Computed values

At the rev-vdW-DF2 level, the band of the torsion of OH bonded to Zn (4 modes per cell) on hydroxylated (10$\bar{1}$0) surface of wurtzite ZnO (3.0 terminal OH/nm², 3.0 bridging OH/nm², 3.0 H$_{2}$O/nm²) (slab model with a cell area of 1.3 nm²) (remark: such values missed their lab check in r2SCAN+rVV10) shows an intensity-weighted centroid of the harmonic frequencies of 443 cm^-1.
According to r²SCAN+rVV10, 4H-SiC(0001), with one OH on each top Si atom, after replacing 1.0 OH per nm² by Cl (0.98 nm² cell) (remark: on the hexagonally stacked one of this polytype's two terraces; the starting surface has a lower form) has an average Bader charge on added Cl atoms coordinated to 1 Si of -0.77 e and a d_Cl-Si (avg.), added Cl bound to 1 Si of 2.092 Å.